1. an adlayer of atomic F on Si-terminated CoSi2(111), 1.12 nm² cell: optB88-vdW//rev-vdW-DF2 (remark: not checked against measurements; lies above a mixture of thinner and denser layers in rev-vdW-DF2) mean formation energy per adsorbate (3.6 per nm², against F2(g)) -3.91 eV, mean formation energy per adsorbate (5.4 per nm², against F2(g)) -3.95 eV
2. Ir(111) with adsorbed AsH₃ and no other surface species or termination layer, coverage 0.98 per nm², reacted: split into As (on Ir) and 3 × H (on Ir), 3 As-H bonds opened: vdW-DF2 (remark: the same calculation in r2SCAN+rVV10 missed its lab check; other products may be lower) reactive adsorption energy from the gas (negative if exothermic) -2.56 eV
3. free pair of neutral cobalt and palladium atoms, lowest electronic state found, relative to the separate atoms: scalar-relativistic r²SCAN (remark: not checked against measurements) interaction energy (0.7 Å apart) 559.4 eV, interaction energy (0.8 Å apart) 321.7 eV
4. bare copper(111), tetrakis(dimethylamido)molybdenum adsorbed, 0.88 nm² cell: r²SCAN+rVV10 (remark: crowded by its periodic images) molecular adsorption energy (negative if bound) -1.84 eV